a shorted capacitor of polar (Pca21) Hf0.5Zr0.5O2 (001) between W(110) electrodes, 8 cation planes thick, ordered alloy, bcc W strained to fit the film, abrupt single-domain model, polarization counted from cubic fluorite, polarized from bottom to top, with one added H atom between cation planes 4 and 5 from the bottom, one per 79 Å², neutral cell by r2SCAN+rVV10 (remark: not checked against measurements) => uncorrected E_form of the added H (reference H2, 0 K) 1.03 eV, Bader electron transfer from the defect to the bottom electrode atoms 0.12, electrons transferred from defect to top-electrode atoms (Bader) 0.09, Bader charge of the added H 0.60 e
short-circuited TiN(111)/Hf0.5Zr0.5O2(001)/TiN(111) capacitor with a polar Pca2_1 film and Ti-terminated electrodes, 8 cation planes thick, ordered alloy, rock-salt TiN strained to fit the film, abrupt single-domain model, polarization counted from cubic fluorite, polarized from bottom to top, with one added H atom between cation planes 3 and 4 from the bottom, one per 79 Å², neutral cell by r2SCAN+rVV10 (remark: not checked against measurements; the film became distorted at an interface) => uncorrected E_form of the added H (reference H2, 0 K) 1.99 eV, Bader electron transfer from the defect to the bottom electrode atoms 0.05, electrons transferred from defect to top-electrode atoms (Bader) 0.01, Bader charge of the added H 0.59 e
shorted thin-film capacitor of wurtzite-structured Al0.67Sc0.33N(0001) with Ti-terminated TiN(111) as top and bottom electrodes, 8 cation planes thick, ordered alloy with zigzag chains of the rarer cation, rock-salt TiN strained to fit the film, abrupt single-domain model, polarized from bottom to top, with one added H atom in the layer of cation plane 3 from the bottom, one per 55 Å², neutral cell by LDA on r2SCAN+rVV10 geometries (remark: not checked against measurements; the electrode is strained by up to 5.6%) => uncorrected E_form of the added H (reference H2, 0 K) 1.31 eV